r²SCAN run on hcp magnesium finished: in-plane ρλ product = 11.03 10⁻¹⁶ Ω m², (ρλ)_c = 9.910 10⁻¹⁶ Ω m²
PBEsol run on antifluorite sodium sulfide, +3% biaxial strain in the (110) plane finished: density ρ = 1.816 g/cm^3, nearest-neighbor distance averaged over all atoms = 2.820 Å, smallest first-neighbour distance of sulfur = 2.820 Å, d_max from S to its first coordination shell = 2.885 Å, strain component in the direction normal to (110) = -1.892 %; vs lab value: unstrained Na2S (C1, Fm-3m): density 1.856 g/cm³
PET-OMAD-S (machine-learned potential) run on cubic Sn7Ge in P-43m, No. 215 finished: polycrystalline longitudinal sound velocity = 3.390 km/s, S-wave velocity of the polycrystalline material = 1.809 km/s, ΘD (elastic) = 187.2 K
PBEsol run on trigonal WTaC2 in P3m1, No. 156 finished: mean atomic volume = 13.1 Å³ per atom